Computed values

At the PBE0-D3(BJ)//ωB97X-D3(BJ) level, the gas-phase dissociative ionization e⁻ + GaMe2(O2CH) → GaMe2 + O2CH⁺ (rearranged) + 2 e⁻ (remark: not checked against measurements) shows a thermochemical threshold energy at 0 K of 12.52 eV. At the DFT (r2SCAN) level, a substitutional molybdenum dopant in cubic diamond (C) (remark: the spin is unsure) shows a local moment on the Mo atom (charge -1, in its PAW sphere) of 0.82 μB. At the PBE0-D3(BJ) level, the gas-phase reaction TeMe(SH) → TeMe + SH shows a Te-S distance to the leaving ligand in the reactant of 2.377 Å, a total Wiberg-Mayer bond order to the leaving ligand of 1.00, a relaxed force constant of the bond that breaks of 207 N/m, a Bader charge on the leaving ligand in the reactant of -0.30 e and an electronic dissociation energy to unrelaxed fragments of 257 kJ/mol. At the rev-vdW-DF2//r²SCAN+rVV10 level, the reaction 1/2 Cl2(g) → Cl(surface) on initially unpassivated iridium (111) surface with chlorine adsorbed to an areal density of 15.7 atoms/nm² (cell area 0.76 nm²) (remark: r2SCAN+rVV10 missed its lab check; a rebuilt layer, which a real surface needn't reach) shows a mean reaction energy (from zero up to this coverage) of -1.07 eV and a mean reaction energy (from 11.8 per nm² up to this coverage) of -0.38 eV. At the r²SCAN+rVV10 level, SF4 adsorbed on α-quartz SiO2(0001) with 9.7 geminal silanols per nm² (coverage 0.70 per nm², intact) (remark: this method missed its lab check) shows an adsorption energy (negative if bound) of -0.36 eV. According to DFT (r2SCAN), a Zn atom (bonded to 4 O; 2.52 Å from the defect) at interstitial H (charge -1; as a hydroxyl; nearest metals Zn at 2.5 Å, Zn at 2.5 Å, Zn at 2.7 Å, In at 2.9 Å and Zn at 3.1 Å) in amorphous In-Zn mixed oxide with a molar In-to-Zn ratio of 1:2 (remark: not checked against measurements; a learned potential made the glass; it may ionize in a larger cell; metals trap two of the electrons, and in HSE06 such forms are almost never as stable as charge +1; includes a lasting rearrangement of the glass; without the cell's charged background, about 0.2 eV higher per unit of positive charge; with the core hole its sign may differ) has an initial-state Zn 1s binding-energy shift (relative to its element's mean in the defect-free film) of -0.10 eV and an initial-state Zn 1s binding-energy shift (relative to the same atom without the defect) of -0.03 eV. According to LC-ωPBE, a C dangling bond (three Si back bonds) near the interface of SiO₂ with the polar faces of 4H-SiC (0.8 Å into the 4H-SiC from interface 2, the C face, (000-1), of 4H-SiC against SiO2, total charge 0, reaction: among the atoms of C• + HCl, a step that breaks Cl-H and forms Si-Cl and O-H) (remark: one path at one site in one model; not checked against measurements) has a reaction energy (final less initial state) of 1.28 eV. According to r²SCAN+rVV10, GaMe3 adsorbed on Si(100)-(2×1), with one H on each dimer atom (coverage 0.85 per nm², intact) (remark: at best metastable, as a reacted form is lower in r2SCAN+rVV10) has a shortest bond from adsorbate Ga to surface H of 2.09 Å and a largest change in Ga-C bond length on adsorption of 0.011 Å.